r2SCAN meta-GGA predicts that ZnCoMn (space group I4mm) has a ΔHf of -0.11 eV per atom. r²SCAN+U gives Mn3O4F2 (space group Cm) a ΔHf of -2.17 eV per atom.